Simulation summary

formula; symmetry; theory; magnetic moment per atom [μB/atom]
CsRb2PuCl8; P2/m; r²SCAN+rVV10; 0.00